Calculated properties

Q: What does PBE0-D3(BJ) give for the gas-phase reaction FeCpI(CO)2 → FeCpI(CO) + CO?
A: The Fe-C bond distance to the departing ligand in the reactant complex is 1.763 Å, the total Wiberg-Mayer bond order to the dissociating ligand is 0.89, the reciprocal of the compliance constant of the bond that breaks is 303 N/m, the Bader charge of the leaving ligand in the reactant is -0.13 e and the vertical bond dissociation energy, electronic energy only is 166 kJ/mol.